Computed values

[HISS] CaZnAsH (space group R-3m), (11-20) surface, 8.2 Å film: calculated band gap = 2.38 eV